La5ZnPb3 (space group P63/mcm)
functional: GGA-PBEsol
volume per atom: 30.7 Å³ per atom